Calculated properties

[r2SCAN+rVV10 with HSE06 band edges] LaSeF(10-10) with a Pt3Si(10-1) overlayer (remark: this method failed a lab check: a barrier's change between two metals on one substrate): n-SBH = 1.32 eV, p-SBH = 1.12 eV